DFT results

When a (110) film of BP (about 10 Å thick, with Sb for the outermost P) is calculated with GGA-PBE, the electron work function is 3.98 eV.

When a (101)-oriented surface of tetragonal FeZr₂ (6.3 Å thick film) is calculated with LDA, the DOS near E_F (about ±0.2 eV) is 1.421 states/eV per atom.